ScPt2Si2 [P4/nmm], (100) surface, 11.6 Å film / r²SCAN / surface energy σ: 1.59 J/m²
InGa4Sb5 [I-4] / HISS+SOC / computed direct gap E_g,dir: 0.661 eV
Ti2GaN [P63/mmc], Co_Ga defect, 1 of 8 replaced / r²SCAN+rVV10 / average DOS within approximately ±0.4 eV of the Fermi level: 0.426 states/eV per atom
MgSn5 [P-62m] / r²SCAN / lattice parameter a: 5.717 Å / unit-cell parameter c: 5.486 Å
Cu5Al11 [P4mm] / r²SCAN / average DOS within approximately ±0.4 eV of the Fermi level: 0.327 states/eV per atom
LuScMnFe3C4 [C2] / MACE-MPA-0 (machine-learned potential) / highest zone-center phonon frequency of the computed cell: 764.3 cm⁻¹ / mixing enthalpy with respect to F222 LuScMn4C4 and F222 LuScFe4C4: 1.508 meV per atom
HfTaV [P3m1] / vdW-DF2 / average DOS within approximately ±0.4 eV of the Fermi level: 1.391 states/eV per atom / spin polarisation of the electronic states near the Fermi level: -7.18 % / maximum site-projected spin moment: 0.458 μB
C38-type MnAlGe, Si_Ge defect, 1 of 8 replaced / r²SCAN (remark: doubtful) / substitutional energy: -0.20 eV
Bi2O2BrI [P4mm] / rVV10 / mean atomic volume: 23.6 Å^3/atom
SrAgZnSi2 [I-4m2], (100) face, 6.4 Å slab / HSE06 / average DOS within approximately ±0.2 eV of the Fermi level: 0.336 states/eV per atom
Ti4GaSn [P-6m2] / r²SCAN+SOC / average DOS within approximately ±0.4 eV of the Fermi level: 0.881 states/eV per atom
Ga7P2As2Sb3 [Cm], Ga_Sb[0] defect (site 2 of 3), supercell size: 28 atoms, reference: pure elements / r²SCAN+rVV10 (remark: doubtful: it includes the strain energy of another functional's geometry) / defect formation energy: 1.19 eV
La2YNi [P4mm], Pt_Ni defect, 1 of 8 replaced / SevenNet-l3i5 (machine-learned potential) / substitutional energy: -1.92 eV
Co3Ni2Ag [P-6m2], (11-20) face, 7.6 Å slab / HISS (remark: doubtful: the cells may be in different spin or electronic states, so their differences needn't come from the stated change) / average DOS within approximately ±0.2 eV of the Fermi level: 0.180 states/eV per atom / spin polarisation of the electronic states near the Fermi level: 38.19 % / maximum site-projected spin moment: 2.144 μB
MnCo3Al4 [P4/mmm] / PBEsol+DMFT / largest persistent d-electron local moment in the paramagnet: 2.000 μB / largest instantaneous d-shell moment m_inst: 2.599 μB
NaBiW2O8 [C2/m] / PBEsol / formation energy from the elements: -2.06 eV/atom
LuPtP [P-6m2] / r²SCAN / mean atomic volume: 18.2 Å^3/atom
K2PbSSe [P21/m], (010) face, 4.3 Å slab / MVS / computed direct gap E_g,dir: 3.262 eV
Re3P4 [P-1], Va_Re[0] defect (6-fold site), 35-site supercell, μ_Re at the Re-rich limit / r²SCAN / defect formation energy: 1.91 eV
ThZrTiO6 [Cm], (010) face, 7.8 Å slab / r²SCAN / ionization energy: 6.39 eV
SrCa8Sb6 [R-3], Sn_Sb defect, 1 of 12 replaced / TASK / computed maximum bandgap in the neighbourhood of the Fermi energy: 1.015 eV / computed E_LUMO − E_HOMO: 0.000 eV
inverse Heusler Mn2CoGa, Zn_Mn defect (next to 4 Co and 4 Mn), 1 of 16 replaced / r²SCAN / average DOS within approximately ±0.4 eV of the Fermi level: 0.458 states/eV per atom / spin polarisation of the electronic states near the Fermi level: -7.93 % / net spin magnetisation per cell: 60.99 μB / maximum site-projected spin moment: 3.663 μB
MgCdHg2Te4 [P4mm] / PET-OMat-S (machine-learned potential) / mean atomic volume: 28.9 Å^3/atom
Ti2TaGe [P4/mmm], (110) face, 7.0 Å slab / PET-MAD-S 1.6 (machine-learned potential) / surface energy σ: 2.02 J/m²